DFT results

[r2SCAN meta-GGA] SixTi1−xC (x = 0.969) (space group F-43m), disordered solid solution: average Si–C nearest-neighbor distance = 1.89 Å, average Ti–C nearest-neighbor distance = 2.01 Å
[r2SCAN+U] Mn0.75Fe0.25SiO3 (space group P21/c), random alloy: average Mn–O nearest-neighbor distance = 2.16 Å, average Fe–O nearest-neighbor distance = 2.12 Å
[r2SCAN meta-GGA] ScNbxTa1−xO4 (x = 0.25) (space group P2/c), disordered solid solution: average Nb–O nearest-neighbor distance = 2.01 Å, average Ta–O nearest-neighbor distance = 2.00 Å
[r2SCAN+rVV10] W0.119Mo0.881S2 (space group P63/mmc), random alloy: average W–S nearest-neighbor distance = 2.40 Å, average Mo–S nearest-neighbor distance = 2.40 Å
[r2SCAN+U] CaVxFe1−xO3 (x = 0.5) (space group Pnma), disordered solid solution: average V–O nearest-neighbor distance = 1.93 Å, average Fe–O nearest-neighbor distance = 2.02 Å
[r2SCAN+rVV10] WxZr1−xS2 (x = 0.95) (space group R3m), disordered solid solution: average W–S nearest-neighbor distance = 2.41 Å, average Zr–S nearest-neighbor distance = 2.52 Å
[r2SCAN meta-GGA] GdYTi2O7 (space group Fd-3m), random alloy: average Gd–O nearest-neighbor distance = 2.43 Å, average Y–O nearest-neighbor distance = 2.41 Å
[r2SCAN+U] CaNixFe1−xSi2O6 (x = 0.25) (space group C2/c), disordered solid solution: average Ni–O nearest-neighbor distance = 2.09 Å, average Fe–O nearest-neighbor distance = 2.13 Å
[r2SCAN meta-GGA] Nb0.5Hf0.5B2 (space group P6/mmm), random alloy: average Nb–B nearest-neighbor distance = 2.47 Å, average Hf–B nearest-neighbor distance = 2.48 Å
[r2SCAN meta-GGA] AlxGa1−xP (x = 0.369) (space group F-43m), disordered solid solution: average Al–P nearest-neighbor distance = 2.37 Å, average Ga–P nearest-neighbor distance = 2.36 Å
[r2SCAN+rVV10] ZnTe0.111Se0.889 (space group F-43m), random alloy: average Zn–Te nearest-neighbor distance = 2.59 Å, average Zn–Se nearest-neighbor distance = 2.45 Å
[r2SCAN+rVV10] ZnSn(Sb1−xAsx)2 (x = 0.25) (space group I-42d), disordered solid solution: average Zn–Sb nearest-neighbor distance = 2.62 Å, average Zn–As nearest-neighbor distance = 2.48 Å, average Sn–Sb nearest-neighbor distance = 2.81 Å, average Sn–As nearest-neighbor distance = 2.66 Å
[r2SCAN meta-GGA] Nb0.75Tb0.25B2 (space group P6/mmm), random alloy: average Nb–B nearest-neighbor distance = 2.50 Å, average Tb–B nearest-neighbor distance = 2.54 Å
[r2SCAN+rVV10] MgxZn1−xTe (x = 0.75) (space group P63mc), disordered solid solution: average Mg–Te nearest-neighbor distance = 2.78 Å, average Zn–Te nearest-neighbor distance = 2.66 Å
[r2SCAN+rVV10] Cd0.864Ge0.136Se (space group P63mc), random alloy: average Cd–Se nearest-neighbor distance = 2.65 Å, average Ge–Se nearest-neighbor distance = 2.69 Å
[r2SCAN+U] Ta2V0.5Cr0.5O6 (space group P42/mnm), disordered solid solution: average V–O nearest-neighbor distance = 2.13 Å, average Cr–O nearest-neighbor distance = 2.13 Å
[r2SCAN meta-GGA] GaxMo1−xAs (x = 0.867) (space group F-43m), disordered solid solution: average Ga–As nearest-neighbor distance = 2.46 Å, average Mo–As nearest-neighbor distance = 2.50 Å
[r2SCAN meta-GGA] CuInxGa1−xSe2 (x = 0.125) (space group I-42d), disordered solid solution: average In–Se nearest-neighbor distance = 2.59 Å, average Ga–Se nearest-neighbor distance = 2.44 Å
[r2SCAN+rVV10] As1.467Sb0.533Te3 (space group R-3m), random alloy: average As–Te nearest-neighbor distance = 2.94 Å, average Sb–Te nearest-neighbor distance = 3.07 Å
[r2SCAN meta-GGA] In2Si1.5Ge0.5O7 (space group C2/m), disordered solid solution: average Si–O nearest-neighbor distance = 1.63 Å, average Ge–O nearest-neighbor distance = 1.74 Å
[r2SCAN meta-GGA] Ti2Ga0.5Sn0.5C (space group P63/mmc), disordered solid solution: average Ti–Ga nearest-neighbor distance = 2.88 Å, average Ti–Sn nearest-neighbor distance = 2.91 Å, average NN distance d(Ga–Ga) = 3.04 Å, average Ga–Sn nearest-neighbor distance = 3.11 Å, average NN distance d(Sn–Sn) = 3.19 Å
[r2SCAN meta-GGA] IrAl1.5Mg1.5 (space group P63/mmc), random alloy: average Ir–Al nearest-neighbor distance = 2.70 Å, average Ir–Mg nearest-neighbor distance = 2.80 Å, average NN distance d(Al–Al) = 2.80 Å, average Al–Mg nearest-neighbor distance = 2.87 Å, average NN distance d(Mg–Mg) = 2.91 Å
[r2SCAN meta-GGA] Cu2ZnSn0.75Ge0.25S4 (space group I-4), disordered solid solution: average Sn–S nearest-neighbor distance = 2.43 Å, average Ge–S nearest-neighbor distance = 2.27 Å
[r2SCAN+U] (VxFe1−x)2O3 (x = 0.625) (space group R-3c), disordered solid solution: average V–O nearest-neighbor distance = 2.02 Å, average Fe–O nearest-neighbor distance = 2.05 Å